Simulation summary

Calculations on an adlayer of TiCp on Si-terminated C54-TiSi2(111) (1.36 nm² cell) with optB88-vdW//rev-vdW-DF2 (remark: not checked against measurements; lies above a mixture of thinner and denser layers in rev-vdW-DF2) yield an adlayer formation energy per adsorbate at 3.7/nm², with bulk Ti, gaseous CH₄ and gaseous H₂ as reference states of 3.75 eV.
With r²SCAN+rVV10, we obtain for the reaction Si-N + H2O → Si-OH + H-N of one molecule with one Si-N bond in Si-rich hydrogenated amorphous silicon nitride (a-SiN:H, 13 at.% H, Si₅₂N₅₆H₁₆ supercell) (at one 1.75 Å bond picked for a low transition state, with the attacked Si bonded to 3 N and 1 Si, and the leaving N to 1 H and 2 Si at angles of 109° and 123° to the bond) (remark: barely checked against measurements; the glass is a bond-switching model; probably about 0.2 eV too low, to judge by coupled cluster on molecules; the attacked bond doesn't fully break) a reaction barrier measured from the free molecule and the empty glass of -0.03 eV and an activation energy relative to the molecule's lowest-energy state next to the bond of 0.55 eV.
Calculations on a Ga atom (bonded to 5 O; 2.59 Å from the defect) at interstitial H (charge +1; as a hydroxyl; nearest metals Zn at 2.4 Å, Ga at 2.6 Å, Ga at 2.6 Å, Zn at 2.8 Å and Zn at 2.8 Å) in amorphous Ga-Zn oxide (Ga:Zn = 5:1) with r²SCAN (remark: not checked against measurements; a learned potential made the glass; without the cell's charged background, about 0.2 eV higher per unit of positive charge; with the core hole its sign may differ) yield a Ga 1s binding energy shift without final-state effects, relative to the Ga average in the defect-free film of -0.12 eV and an initial-state chemical shift of the Ga 1s XPS binding energy from the same atom's defect-free value of 0.26 eV.
With RPBE on rescaled r²SCAN geometries, we obtain for a free-standing wire, 1.84 nm across and running along [100], of rhodium aluminide (Pm3̄m) (60 atoms per repeat, as Al30Rh30, 300 K, current along the wire) (remark: not checked against measurements) a ballistic conductance at E − E_F = -0.2 eV of 19.5 G₀, a ballistic conductance at E − E_F = -0.1 eV of 17.0 G₀, a ballistic conductance at E − E_F = +0.1 eV of 17.8 G₀ and a ballistic conductance at E − E_F = +0.2 eV of 18.5 G₀.
With HSE06 on r²SCAN geometries, we obtain for an In atom (neighbours O at 2.13, 2.24, 2.25, 2.33 and 2.35 Å; H at 1.85 Å; nearest metal Ga at 3.10 Å; 1.85 Å from the defect) at an O vacancy holding one H (charge +1; as H on metal; the missing O was bonded to 3 In; nearest metals In at 1.9 Å, In at 2.2 Å, In at 2.3 Å, Ga at 2.9 Å and Ga at 3.5 Å) in melt-quenched amorphous InGaZnO₄ (quench rate 3 K/ps) (remark: such values missed their lab check, which had only other elements; a learned potential made the glass) a nuclear quadrupole interaction constant C_Q(¹¹⁵In) of -235 MHz and a η_Q of 0.80.
Calculations on a free-standing (100) slab of polar orthorhombic (Pca21) ZrO₂ with 6 cation layers (polar axis c, 1×2 cell, bare, doped with 1 Al for Zr and 1 interstitial H per 51 Å² cell, dopants in the outermost cation layer) with r²SCAN+rVV10 (remark: not checked against measurements; the doped film is only metastable) yield an average effective coordination number of Al of 3.9, an average length of the bonds formed by aluminum of 1.773 angstrom, an average Bader effective charge of Al of 2.47 e, a nearest Al–H separation of 3.82 angstrom and an avg. bond-vector change (far from dopants) of 0.02 angstrom.
With PBEsol, we obtain for diffusion of the Mo vacancy along the coincidence interface of tetragonal MoSi2(110) with β-Si3N4(0001) (matched at 3:1 surface cells, rotated by 29.9°, Si3N4 strained by 3.1% and 2.8%) (remark: the same calculation in r2SCAN missed its lab check; an idealized interface) an E_segr vs the same defect in bulk MoSi₂ (<0 = bound) of -1.67 eV.
Calculations on the gas-phase dissociative electron attachment e⁻ + GeH2(iBu) → GeH2 + iBu⁻ with r²SCAN-D4//ωB97X-D3(BJ) (remark: not checked against measurements) yield a reaction threshold energy from thermochemistry at 0 K of 2.17 eV.
With CCSD(T)//ωB97X-D3(BJ), we obtain for the gas-phase ligand exchange BCl3 + SiH3N(CH3)2 → BCl2N(CH3)2 + SiH3Cl (remark: not checked against measurements) an enthalpy change of the reaction at 298 K of -109.0 kJ/mol.
Calculations on potassium interstitial in amorphous In₂O₃ (charge +1, mean over cells) with r²SCAN (remark: a learned potential made the glass) yield a Bader charge of K at the migration saddle point of 0.75 e, a net spin moment at the transition state of migration of 0 μB, a shortest interatomic distance to K at the migration transition state of 2.37 angstrom and a glass strain energy at the top of the migration barrier of 3.26 eV.
With ωB97M-V//ωB97X-D3(BJ), we obtain for gaseous MoO(Me-amd)2 (name: bis(N,N'-dimethylacetamidinato)oxomolybdenum) (remark: not checked against measurements; the ion is at best metastable; a dipole-bound anion wouldn't show in this basis) an adiabatic electron affinity (AEA) of -0.66 eV.
Calculations on polar orthorhombic (Pca21) Hf₀.₅Zr₀.₅O₂ with Fe on 18.8% of the cation sites and compensating vacancies on 4.69% of the O sites (stress-free, one quasi-random Hf13Zr13Fe6O61 cell, single domain, axis 1 the long one and 3 along the polarization as counted from fluorite) with PBEsol (remark: not checked against measurements; the gap is narrow, which makes responses unsure; an electronic state is unsure) yield a piezoelectric coefficient e33 of -1.55 C/m2, a piezoelectric coefficient e31 of -1.35 C/m2, a piezoelectric coefficient e32 of -1.44 C/m2, a piezoelectric coefficient e15 of -0.14 C/m2 and a piezoelectric coefficient e24 of 0.55 C/m2.